Calculated properties

film of Y₅Si₃(0001) on Pt₂Te₃(0001)
functional: r2SCAN+rVV10
W_sep: 1.75 J/m²
shortest interfacial contact distance: 2.93 angstrom
contact potential: -2.14 eV

film of YVO₄(110) on trigonal La₂O₃(0001)
functional: r2SCAN+rVV10
W_sep: 0.85 J/m²
shortest interfacial contact distance: 2.19 angstrom
interface dipole (ID): 1.20 eV

film of TiAl₃(112) on rhombohedral CuAlO₂(112̄0)
functional: r2SCAN+rVV10
remark: this method failed a lab check: work of separation
W_sep: 1.40 J/m²

film of TiAl₃(001) on NaBr(100)
functional: r2SCAN+rVV10
remark: this method failed a lab check: work of separation
W_sep: 0.36 J/m²

film of Tm₂O₂S(0001) on Bi₂O₂Se(101)
functional: r2SCAN+rVV10
W_sep: 0.61 J/m²
shortest interfacial contact distance: 2.21 angstrom
interface dipole (ID): 0.68 eV

film of 4H SiC(112̄0) on Si₂N₂O(110)
functional: r2SCAN+rVV10
W_sep: 3.49 J/m²
shortest interfacial contact distance: 1.77 angstrom
interface dipole (ID): 0.39 eV

film of ZrN(100) on HfIr₃(110)
functional: r2SCAN+rVV10
W_sep: 3.55 J/m²
shortest interfacial contact distance: 2.21 angstrom
contact potential: -2.52 eV

film of TaIrTe₄(001) on tetragonal BaTiO₃(100)
functional: r2SCAN+rVV10
remark: this method failed a lab check: work of separation
W_sep: 0.45 J/m²

Fm-3m BaSe(100) on R3m MoS2(0001)
functional: r2SCAN+rVV10
W_sep: 0.39 J/m²
shortest interfacial contact distance: 3.39 angstrom
interface dipole (ID): -0.51 eV

film of Bi(0001) on cubic perovskite-structured KTaO₃(110)
functional: r2SCAN+rVV10
remark: this method failed a lab check: a work of adhesion's change between two substrates
W_sep: 0.31 J/m²
W_adh (upper limit 2 × metal surface energy): 0.31 J/m²
wetting angle: 91 deg

film of Na(110) on MnP-structured NiSi(011)
functional: r2SCAN+rVV10
W_sep: 1.53 J/m²
W_adh (upper limit 2 × metal surface energy): 0.53 J/m²
wetting angle: 0 deg
equilibrium interface separation d_eq: 1.83 angstrom

R-3m RbDyS2(10-14) on F-43m YNiSb(110)
functional: r2SCAN+rVV10
W_sep: 0.80 J/m²
shortest interfacial contact distance: 2.27 angstrom
interface dipole (ID): -0.96 eV

film of Cu₃Sn(100) on NiSi₂(110)
functional: r2SCAN+rVV10
W_sep: 2.00 J/m²
shortest interfacial contact distance: 2.34 angstrom
contact potential: 0.02 eV

film of Bi₂O₂Te(101) on ZrSiO₄(100)
functional: r2SCAN+rVV10
W_sep: 0.57 J/m²
shortest interfacial contact distance: 1.98 angstrom
interface dipole (ID): -1.36 eV

Pmn21 Cu2MgSiS4(010) on R-3m RbTbSe2(0001)
functional: r2SCAN+rVV10
W_sep: 0.19 J/m²
shortest interfacial contact distance: 3.38 angstrom
interface dipole (ID): 1.18 eV

film of Ga₇Te₁₀(011̄2) on rhombohedral BaTiO₃(112̄0)
functional: r2SCAN+rVV10
W_sep: 0.60 J/m²
shortest interfacial contact distance: 1.82 angstrom
interface dipole (ID): 0.62 eV

film of Y₄C₅(010) on InGaSb₂(100) [zincblende (110)]
functional: r2SCAN+rVV10
remark: this method failed a lab check: work of separation
W_sep: 1.76 J/m²

Pmmm KAuO2(011) on Pnma BiF3(010)
functional: r2SCAN+rVV10
W_sep: 0.67 J/m²
shortest interfacial contact distance: 2.37 angstrom
interface dipole (ID): -1.52 eV

film of c-BN(100) on LaBO₃(101)
functional: r2SCAN+rVV10
W_sep: 1.65 J/m²
shortest interfacial contact distance: 1.43 angstrom
interface dipole (ID): 1.72 eV

film of Mn₂Au(103) on LaVO₄(010)
functional: r2SCAN+rVV10
remark: this method failed a lab check: work of separation
W_sep: 1.15 J/m²

C2/m TaAs2(20-1) on P-4m2 AlInAs2(100) [zincblende (110)]
functional: r2SCAN+rVV10
remark: this method failed a lab check: work of separation
W_sep: 1.10 J/m²

film of LaGa₂(0001) on ZrSe₂(0001)
functional: r2SCAN+rVV10
remark: this method failed a lab check: work of separation
W_sep: 1.93 J/m²

film of MgB₇(010) on BaH₂(100)
functional: r2SCAN+rVV10
W_sep: 1.49 J/m²
shortest interfacial contact distance: 1.25 angstrom
interface dipole (ID): 0.53 eV

film of Zr₃O(0001) on ZrMo₂(111)
functional: r2SCAN+rVV10
W_sep: 5.68 J/m²
shortest interfacial contact distance: 2.90 angstrom
contact potential: -0.22 eV

film of Co(0001) on La-terminated X1 oxyorthosilicate-structured La₂SiO₅(010)
functional: r2SCAN+rVV10
remark: this method failed a lab check: a work of adhesion's change between two substrates
W_sep: 1.22 J/m²
W_adh (upper limit 2 × metal surface energy): 1.22 J/m²
wetting angle: 122 deg

Ibam SiSe2(010) on Pbam PbZrO3(001)
functional: r2SCAN+rVV10
W_sep: 0.40 J/m²
shortest interfacial contact distance: 3.08 angstrom
interface dipole (ID): -0.64 eV

film of MoSi₂(001) on VN(100)
functional: r2SCAN+rVV10
W_sep: 1.71 J/m²
shortest interfacial contact distance: 1.80 angstrom
contact potential: 0.86 eV

double-layer LuTe₃
functional: r2SCAN+rVV10
remark: this method failed a lab check: work of separation
work of separation W_sep: 0.385 J/m²

film of SrHg(100) on Ru₂B₃(101̄2)
functional: r2SCAN+rVV10
W_sep: 2.33 J/m²
shortest interfacial contact distance: 2.80 angstrom
contact potential: -2.08 eV

film of Ti₂AlN(0001) on Bi₂O₂Se(103)
functional: r2SCAN+rVV10
remark: this method failed a lab check: work of separation
W_sep: 3.89 J/m²

film of ScAl₃N₄(010) [wurtzite (11-20)] on ZrCl₂(0001)
functional: r2SCAN+rVV10
W_sep: 0.32 J/m²
shortest interfacial contact distance: 2.80 angstrom
interface dipole (ID): 0.18 eV

film of Ce(111) on B-terminated aluminium diboride-structured HfB₂(0001)
functional: r2SCAN+rVV10
W_sep: 6.10 J/m²
W_adh (upper limit 2 × metal surface energy): 2.87 J/m²
wetting angle: 0 deg
equilibrium interface separation d_eq: 2.03 angstrom